Simulation summary

When Cu₃Co₄Ru (No. 8) is calculated with PET-OMat-S (machine-learned potential), the softest optical mode frequency at q = 0 (negative if unstable) is 80.66 cm^-1. When Cs₂UO₄ (No. 139) is calculated with GAM, the softest optical mode frequency at q = 0 (negative if unstable) is 64.92 cm^-1, the average ε∞ is 4.254, the directionally averaged long-wavelength refractive index is 2.062 and the birefringence Δn (ne − no) is -0.345.